1. RaGa2As2O7 [R32, no. 155]: r²SCAN shifted to the HSE06 gap refractive index at 589 nm (across c) 1.79, refractive index at 589 nm (along c) 1.73
2. PbGdAgS3 [C2/m, no. 12]: r²SCAN shifted to the HSE06 gap refractive index at 589 nm (along c) 2.99, refractive index at 589 nm (along b) 3.15, refractive index at 589 nm (perpendicular to the bc plane) 3.32
3. Li2TlAlSe4 [I-4, no. 82]: r²SCAN+rVV10 shifted to the HSE06 gap refractive index at 589 nm (across c) 2.74, refractive index at 589 nm (along c) 2.76
4. B2TeO6 [P21/c]: r²SCAN shifted to the HSE06 gap refractive index at 589 nm (at 34° from c) 1.60, refractive index at 589 nm (along b) 1.64, refractive index at 589 nm (at 22° from a) 1.67